Simulation summary

Task: estimate the transition-state theory on RPBE result for an isolated Rh adatom on 2 ML of pseudomorphic Rh on Cu(111) (remark: not checked against measurements; the adatom is partly embedded, or the surface buckles under it; probably depends on the cell's size; the added element's arrangement is assumed; the prefactor is assumed, and may be tenfold off).
Answer: rate per path of hopping in the second easiest direction (25 °C) 6.5e+10 s⁻¹ and rate per path of hopping in the second easiest direction (100 °C) 2e+11 s⁻¹